DFT results

An O atom (bonded to 1 In and 2 Ga; 3.11 Å from the defect) at an O vacancy (charge 0; the missing O was bonded to 1 In, 1 Ga and 1 Zn; nearest metals Ga at 1.5 Å, In at 1.7 Å, Zn at 2.0 Å, Ga at 3.1 Å and Zn at 3.5 Å) in amorphous In-Ga-Zn oxide (In:Ga:Zn = 2:1:1) was studied in r2SCAN meta-GGA (remark: such values missed their lab check; a learned potential made the glass), where its ¹⁷O quadrupolar coupling constant C_Q equals 4.07 MHz and its quadrupolar asymmetry parameter ηQ equals 0.16.

Within harmonic transition-state theory on optB88-vdW//rev-vdW-DF2, CH2CCC* + O* → CHCCC* + OH* on Ru(0001) (remark: the same calculation in rev-vdW-DF2 missed its lab check on barriers) is found to have a log10 k_fwd (s⁻¹ per site, unit coverages) at 200 °C of -4.4, a log10 k_fwd (s⁻¹ per site, unit coverages) at 300 °C of -1.2, a log10 k_fwd (s⁻¹ per site, unit coverages) at 400 °C of 1.0 and a log10 of the reverse rate constant in s⁻¹ at 300 °C, per site at unit coverages of 3.7.